DFT results

BaMnWO6 (P312) | HSE06 | enthalpy of formation -2.30 eV per atom
Ti5Pd2NiSi8 (Pm) | PBEsol | enthalpy of formation -0.62 eV per atom
Cu3Sn (I4/mmm) | MS-PBEl (remark: doubtful: it includes the strain energy of another functional's geometry) | enthalpy of formation 0.00 eV per atom [experimental value: Cu3Sn (ε): formation enthalpy = -31 kJ/mol, or -0.081 eV/atom (298 K)]
Ba4Si3Ge9 (Cm) | r2SCAN (remark: doubtful: it includes the strain energy of another functional's geometry) | enthalpy of formation -0.25 eV per atom
CoPdAu2Sn4 (C2/m) | WC (remark: doubtful: it includes the strain energy of another functional's geometry) | enthalpy of formation -0.19 eV per atom
Mg4Pt4Zn3In (P-43m) | SevenNet-l3i5 (machine-learned potential) | enthalpy of formation -0.54 eV per atom
Pt2Cu13 (P-1) | r2SCAN+SOC (remark: doubtful: it includes the strain energy of another functional's geometry) | enthalpy of formation -0.07 eV per atom
ScBi2SbSe6 (Cm), 2D sheet, 1 layer | PET-MAD-S 1.6+D3(BJ) (machine-learned potential) | enthalpy of formation -0.71 eV per atom
Ga5AsNSb3 (Cm) | BEEF-vdW (remark: doubtful: it includes the strain energy of another functional's geometry) | enthalpy of formation -0.05 eV per atom
BaZn2AlSn (I4mm) | PET-MAD-S 1.6 (machine-learned potential) | enthalpy of formation -0.36 eV per atom
Ga6Se5S (Cm) | r2SCAN+D3(BJ) | enthalpy of formation -0.70 eV per atom
LiTaCoGa (F-43m) | MACE-MPA-0 (machine-learned potential) | enthalpy of formation -0.27 eV per atom